First-principles data

* CdCl$_{6}$Pd [R3, rhombohedral]: r²SCAN+rVV10 volumetric mass density 3.69 g/cm3, cohesive energy (E$_{coh}$) 2.63 eV atom⁻¹
* O$_{8}$Os$_{2}$TlV [C2, monoclinic]: r²SCAN volumetric mass density 7.35 g/cm3, cohesive energy (E$_{coh}$) 5.30 eV atom⁻¹
* OSbSe$_{2}$Y [C2/m, monoclinic]: r²SCAN volumetric mass density 5.55 g/cm3, decomposition energy ΔE$_{d}$ (compound minus competing phases) 24 meV per atom, cohesive energy (E$_{coh}$) 4.74 eV atom⁻¹
* B$_{5}$BeGdMo$_{2}$ [P6$_{3}$/mmc, hexagonal]: r²SCAN volumetric mass density 7.68 g/cm3, decomposition energy ΔE$_{d}$ (compound minus competing phases) 91 meV per atom, cohesive energy (E$_{coh}$) 6.02 eV atom⁻¹, Fermi-level density of states 0.27 per eV per atom